Computed values

Compound	Symmetry	Case	Functional	Remark	Result
gaseous Si(O)HBr	-	name: bromohydridooxosilicon	ωB97X-D3(BJ)	-	harmonic vibrational frequency of mode 1 of 6 (ascending order) 252 cm-1; harmonic vibrational frequency of mode 2 of 6 (ascending order) 466 cm-1; harmonic vibrational frequency of mode 3 of 6 (ascending order) 545 cm-1; harmonic vibrational frequency of mode 4 of 6 (ascending order) 845 cm-1; harmonic vibrational frequency of mode 5 of 6 (ascending order) 1278 cm-1; harmonic vibrational frequency of mode 6 of 6 (ascending order) 2307 cm-1
c-Si	-	C–Te complex (C<sub>i</sub>–Te<sub>Si</sub>), charge +2, C1 symmetry, local vibrational mode: the 2nd highest of 5	PBEsol at r²SCAN's lattice	-	harmonic mode frequency ω (64-site supercell, Brillouin zone sampled at one point) 724 cm-1
α-Al<sub>2</sub>O<sub>3</sub>	-	N–F complex (N<sub>O</sub>–F<sub>O</sub>), charge 0, C1 symmetry, local vibrational mode: the only one	HSE06 at r²SCAN's lattice	its lab check passed, but had no case like this	harmonic vibrational frequency 932 cm-1
beta-Si<sub>3</sub>N<sub>4</sub>	-	O–C complex (O<sub>i</sub>–C<sub>N</sub>), charge +2, C1 symmetry, local vibrational mode: the highest of 2, shared by the defect's O and C	RPBE at r²SCAN's lattice	-	harmonic vibrational frequency 1190 cm-1
bare Ru(0001)	-	band of the scissor of NH2 bonded to N and Ru (one mode per cell) at the reacting site after the step N2H4 → NHNH2* + H* (N2H4 dissociates at a bond to H), 1.0 nm² cell	r²SCAN+rVV10	such values missed their lab check in r2SCAN+rVV10; the product may have lower forms	harmonic frequency 1594 cm-1; ν̃_harm with H replaced by ²H 1174 cm-1
alpha-quartz SiO<sub>2</sub>	-	Sn–C complex (Sn<sub>Si</sub>–C<sub>Si</sub>), charge 0, C1 symmetry, local vibrational mode: the 2nd highest of 5, in a phonon gap	r2SCAN meta-GGA	its lab check passed, but had no case like this; the structure may be metastable in r2SCAN	harmonic vibrational frequency 1008 cm-1; ω<sub>harm</sub> (¹²C → ¹³C at the defect's C) 991 cm-1; harmonic LVM frequency (one oxygen close to the defect as ¹⁸O instead of ¹⁶O) 978 cm-1
hydroxylated monoclinic HfO2(-111), with 2.3 terminal OH and 2.3 bridging OH per nm²	-	band of the O-H stretch of OH bonded to Hf (one mode per cell) at the reacting site before the step O-H* + HfCl4 → O-HfCl3* + HCl, 1.3 nm² cell	rev-vdW-DF2	such values missed their lab check in r2SCAN+rVV10	harmonic frequency 3684 cm-1
hexagonal GaN	-	Si–Fe complex (Si<sub>Ga</sub>–Fe<sub>Ga</sub>), charge +1, C1 symmetry, local vibrational mode: the 2nd highest of 7	RPBE at r²SCAN's lattice	may lie within the host's longitudinal optical band	harmonic vibrational frequency 774 cm-1
4H-SiC	P63mc	Ti on Si's site next to interstitial C, 4H polytype, charge +2, Cs symmetry, local vibrational mode: the highest of 2, mainly a stretch of C-C	HSE06 at r²SCAN's lattice	-	harmonic vibrational frequency 1754 cm-1
AlN(10-10), with one NH2 on each top Al and one H on each top N	-	band of the wag of NH2 bonded to Al (3 modes per cell) at the reacting site after the step N-H* + MoO2Cl2 → N-MoO2Cl* + HCl, 0.9 nm² cell	rev-vdW-DF2	the product may have lower forms; less sure, as it couples to atoms that were held	mean harmonic wavenumber weighted by IR intensity 655 cm-1
monoclinic Ga<sub>2</sub>O<sub>3</sub>	-	H–Ge complex (H<sub>i</sub>–Ge<sub>Ga</sub>), charge 0, at a 4-fold site of Ga, C1 symmetry, local vibrational mode: the highest of 3, mainly a stretch of Ge-H	RPBE at r²SCAN's lattice	-	harmonic vibrational frequency 1953 cm-1
diamond-cubic Ge	Fd-3m	Sn–Si complex (Sn<sub>Ge</sub>–Si<sub>Ge</sub>), at the measured lattice, charge 0, C3v symmetry, local vibrational mode: the highest of 2, 2-fold degenerate	HSE06 hybrid DFT	-	harmonic mode frequency ω (64-site supercell, Brillouin zone sampled at one point) 403 cm-1